Simulation summary

At the DFT (r2SCAN) level, Y6GeAs5 (C2/m) shows an incompressibility of 79 GPa.
According to DFT (r2SCAN), MnHf2S4 (C2/m) has an elastic stiffness C44 of 45.7 GPa, an elastic stiffness C55 of 35.9 GPa, an elastic stiffness C66 of 52.0 GPa, an elastic stiffness C15 of -5.1 GPa, an elastic stiffness C25 of -3.5 GPa and an elastic stiffness C35 of -8.3 GPa.
At the DFT (r2SCAN) level, B₂GaNi₅Sc₂ (P4/mbm, tetragonal) shows a V/N of 11.5 Å^3/atom.
At the DFT (r2SCAN) level, NbNi₂ScSn₂ (R3m, rhombohedral) shows a m_e* in the ab plane of 0.84 m_0 and a m_e*[001] of 0.85 m_0.